{"formula": "Cs2CaSnH6", "sg": "P4mm", "xc": "r2SCAN", "energy above competing phases [meV/atom]": 122}